Simulation summary

r2SCAN run on 4H-SiC (P63mc), interstitial Ru, net spin 1 μB at charge +1 and 0 μB at charge 0, in a metastable form at charge +1 (remark: one charge is never the lowest (negative U)) finished: mass-weighted displacement ΔQ between the charge states (+1/0) = 1.11 amu^½ Å, largest displacement of an atom between the charge states (+1/0) = 0.08 Å
LDA run on Ti-alloyed polar Pca2₁ Hf0.75Zr0.25O2 with Ti on 3.12% of cation sites, stress-free, one quasi-random Hf23Zr8TiO64 cell, uniform polarization reversal with the polar and spacer layers swapping roles (remark: not checked against measurements) finished: energy of the reversed state relative to the start, with the dopants left in place = -0.4 meV per formula unit, spontaneous polarization (half the charge switched along c) = 57.2 μC/cm²
r²SCAN+rVV10 run on clean Ni(100) surface with adsorbed CH3CO2H, coverage 1.04 per nm², intact finished: net Bader charge on the adsorbate = -0.61 e, work function change on adsorption = -0.59 eV, magnitude of the adsorbate's Hirshfeld spin moment = 0.05 μB
RPBE//rev-vdW-DF2 run on cyclo[CCH(O)CH2CH2CHCHCH2CH2]* + O* → cyclo[CCH(O)CH2CH2CCHCH2CH2]* + OH* on Rh(100) finished: activation barrier from the separately adsorbed reactants = 1.23 eV
r²SCAN+rVV10 run on amorphous InGaZnO4 slab bearing 6.9 OH per square nanometer of surface, band of the Si-O stretch of O bonded to Ga and Si (one mode per cell) at the reacting site after the step O-SiH2(NHtBu)* + H2O → O-SiH2(OH)* + tBuNH2 (earlier: SiH2(NHtBu)2 binds at O-H and loses NHtBu as tBuNH2), 1.2 nm² cell (remark: one small patch, and a learned potential made the glass; the product may have lower forms) finished: mean length of the stretching bonds = 1.608 Å, Cartesian force constant between the bond's two atoms (along the bond) = 30.2 eV/Å², share of the named motion in the band = 59 %
LAK on r²SCAN geometries run on amorphous phase of In-Ga-Zn-O with 10:1:1 cation stoichiometry, In atom (bonded to 6 O; 3.62 Å from the defect) at interstitial H (charge +1; as a hydroxyl; nearest metals In at 2.7 Å, In at 2.7 Å, In at 2.9 Å, Zn at 3.1 Å and In at 3.1 Å) (remark: such values missed their lab check, which had only other elements; a learned potential made the glass) finished: quadrupole coupling C_Q of ¹¹⁵In = 128 MHz
HSE06 (partly with r²SCAN force constants) + T-matrix and Boltzmann transport run on ZnO, cobalt substituting for zinc, charge +1, 4 unpaired electrons, no free-carrier scattering, 1e20 defects/cm³, averaged over directions (remark: the same calculation in r2SCAN missed its lab check on dopants that give free carriers; the defect's scattering is probably a little low; leaves out scattering by the defect's spin or reorientation; the change in the bonds probably reaches beyond the atoms calculated) finished: reduction of the lattice thermal conductivity at 300 K = 9.2 %, added thermal resistivity at 300 K = 1.9 m K/kW
r2SCAN run on IrAl (Pm-3m), vacancy-assisted sodium migration, on Ir's site, paired with a vacancy of Ir finished: Bader charge of Na (in the lowest state) = 0.73 e, magnetic moment of Na (in the lowest state) = 0 μB, relaxation volume (in the lowest state) = -1.4 Å³, shortest Na-Al distance (in the lowest state) = 2.61 Å, shortest Na-Ir distance (in the lowest state) = 2.98 Å